First-principles data

| Formula | Space group | Case | Theory | Remark | N(E) within ~0.4 eV of EF [states/eV per atom] |
|---|---|---|---|---|---|
| triclinic ordered Zr0.5Ti0.5Si2 | P-1 | - | rev-vdW-DF2 | - | 0.300 |
| monoclinic Y6PAs5 | C2/m | Zr incorporated on the Y sublattice (ZrY) (site 1 of 2), 1 out of 18 | DFT (PBEsol) | doubtful | 0.149 |
| Ti2Ni2Cu2InAl | P-4m2 | Ta substituting for Ti (14-fold site), 1 in 8 | BEEF-vdW | - | 0.475 |
| monoclinic La4SbAs2Te | P2/m | - | hybrid DFT (HSE06) | - | 0.256 |